Simulation summary

WAg₂Ba₂Te₅ in P3̄ was studied in r2SCAN meta-GGA, where its E_f equals -0.80 eV atom⁻¹. ZrYAsS₅ in P2₁/c (spin-unpolarized) was studied in r²SCAN+rVV10, where its E_f equals -1.47 eV atom⁻¹. BeF2 in I-42d was studied in r2SCAN meta-GGA, where its E_f equals -3.50 eV atom⁻¹. In the lab, BeF2 (quartz type, P3121) shows a formation enthalpy of -1026.8 kJ/mol (298 K). Rh₃MnSb₄ in P2/m was studied in r²SCAN+rVV10, where its E_f equals -0.43 eV atom⁻¹.